HSE12s gives the (1 1 0) face of TiNbV (P4/nmm, #129) (4.5 Å slab) a calculated band gap of 0.00 eV.
BEEF-vdW predicts that the (0 1 0) face of FrSeO2F (P21/m, #11) (13.2 Å slab) has an ionization potential of 6.69 eV.